First-principles data

Ca5Pd2Sn (space group I4/mcm) by r2SCAN meta-GGA → field gradient Vzz (Pd) -7.21 ×10²¹ V/m², field gradient's asymmetry (Pd) 0.04, quadrupole coupling size (Pd) 115 MHz, highest NQR line (Pd) 34.5 MHz, field gradient Vzz (Sn) 1.91 ×10²¹ V/m², field gradient's asymmetry (Sn) 0.00
Ni5Pt2Sb (space group Fmmm) by r2SCAN meta-GGA → field gradient Vzz (Pt) -9.38 ×10²¹ V/m², field gradient's asymmetry (Pt) 0.20
RbAuGeSe3 (space group C2/m) by r²SCAN+rVV10 → field gradient Vzz (Au) -51.0 ×10²¹ V/m², field gradient's asymmetry (Au) 0.03
TmPtGa (space group Pnma) by r2SCAN meta-GGA → field gradient Vzz (Pt) 30.1 ×10²¹ V/m², field gradient's asymmetry (Pt) 0.35
Ti2NbPt (space group P42/mmc) by r2SCAN meta-GGA → field gradient Vzz (Pt) 4.59 ×10²¹ V/m², field gradient's asymmetry (Pt) 0.23
Ni3PtAl4 (space group P4/mmm) by r2SCAN meta-GGA → field gradient Vzz (Pt) 3.82 ×10²¹ V/m², field gradient's asymmetry (Pt) 0.00
Ba2SrOsO6 (space group I4/m) by r2SCAN meta-GGA → field gradient Vzz (Os) -17.2 ×10²¹ V/m², field gradient's asymmetry (Os) 0.00, quadrupole coupling size (Os) 358 MHz, highest NQR line (Os) 179 MHz
TiIr2Pd (space group P4/mmm) by r2SCAN meta-GGA → field gradient Vzz (Ir) 8.50 ×10²¹ V/m², field gradient's asymmetry (Ir) 0.44